Calculated properties

formula & symmetry & theory & elastic constant (C11) [GPa] & elastic constant (C12) [GPa] & elastic constant (C13) [GPa] & elastic constant (C33) [GPa] & elastic constant (C44) [GPa] & elastic constant (C66) [GPa] \\
\hline
Mg2TeS & I-42d & r²SCAN+rVV10 & 60.8 & 42.5 & 42.6 & 60.5 & 25.0 & 23.7 \\